Calculated properties

compound; space group; theory; result; measured
CsAgBi2S4; Cmc21; HSE06; calculated Eg (direct) 1.54 eV; -
Nb₂Mo₂O₁₁; Imm2; HSE06; calculated Eg (direct) 4.07 eV; -
MgSO₄; I4₁/amd; HSE06; "calculated Eg (direct) 7.95 eV; ρ 3.23 g/cc; energy relative to the most stable decomposition products 85 meV atom⁻¹"; MgSO4 (orthorhombic): density 2.908 g/cm³ (calculated from unit cell, X-ray)
tetragonal CsAuBr3 perovskite; I4/mmm; r2SCAN; calculated Eg (direct) 0.71 eV; band gap 1.6 eV
Fe₃O₂Br₅; Pmn2₁; r2SCAN+U+rVV10; calculated Eg (direct) 2.07 eV; -
KCuMoS₄; P4/n; HSE06; calculated Eg (direct) 2.21 eV; -
Cs₄Au₃PH₂; Amm2; HSE06; calculated Eg (direct) 1.95 eV; -
CaHfS₃; Pnma; HSE06; calculated Eg (direct) 2.32 eV; -
Cs₂TcI₆; Fm-3m; r2SCAN; calculated Eg (direct) 1.21 eV; -
K2CaSnTe4; I-42m; HSE06; calculated Eg (direct) 1.76 eV; -
RbClO3; R3m; PBE; calculated Eg (direct) 5.34 eV; -
Ga₄B₉N₉Se₄; P3m1; HSE06; calculated Eg (direct) 3.04 eV; -
B-Nb₂O₅; C2/c; HSE06; "calculated Eg (direct) 4.27 eV; ρ 5.24 g/cc; energy relative to the most stable decomposition products 20 meV atom⁻¹"; "density 5.29 g/cm³ (B, X-ray); Nb2O5 (orthorhombic, Pbam): band gap 3.5 eV"
RbBaNiO3; P21/m; HSE06; "calculated Eg (direct) 3.24 eV; ρ 4.84 g/cc"; -
Ba9Hf7O21(OH)4; P1; HSE06; "calculated Eg (direct) 5.33 eV; ρ 7.57 g/cc; energy relative to the most stable decomposition products 25 meV atom⁻¹"; -
TlAgSe; Pnma; HSE06; calculated Eg (direct) 1.23 eV; -